cubic HfRu$_{3}$B (Pm$\bar{3}$m, No. 221) was studied in mBEEF, where its formation energy equals -0.53 eV/atom. Within SevenNet-0 (machine-learned potential), cubic ordered Mg$_{1.75}$Zn$_{0.25}$Si (P$\bar{4}$3m, No. 215) is found to have a lowest optical phonon at the zone centre (negative if imaginary) of 89.08 cm⁻¹. tetragonal Ti$_{2}$NiPd (P4mm, No. 99) was studied in EAM (force field) (remark: doubtful: it relaxed to a cell whose proportions differ from the given one's by over 8%), where its shear modulus (Hill average) equals 30.94 GPa, its Young's modulus (Hill average) equals 85.74 GPa, its elastic constant C11 equals 136.1 GPa, its elastic constant C12 equals 112.9 GPa, its elastic constant C13 equals 123.8 GPa and its elastic constant C33 equals 134.8 GPa. Pd2Zn3 (P-3m1) was studied in HSE06, where its density of states within about 0.2 eV of the Fermi level equals 0.287 states/eV per atom. Within PBEsol, trigonal MoSiGe (P3$_{2}$12, No. 153) (-0.75% biaxial strain in the (0001) plane) is found to have a volume of 13.9 Å³/atom. orthorhombic YCu$_{3}$Si$_{2}$ (Cmmm, No. 65) was studied in PET-MAD-S 1.6 (machine-learned potential), where its volume equals 14.6 Å³/atom. triclinic Au$_{4}$S$_{4}$I$_{3}$Br (P1, No. 1) was studied in optB86b-vdW, where its electron effective mass equals 0.69 m_e. Within HSE06, cubic NaPbIrH$_{6}$ (F$\bar{4}$3m, No. 216) is found to have a formation energy of -0.22 eV/atom.